1. MoO2(CH3C(O)CHC(CH2)O)(acac) adsorbed on Mo(111), acac: acetylacetonate: rev-vdW-DF2 adsorption-induced work function shift Δφ for a surface area of 1.55 nm² per adsorbate -0.30 eV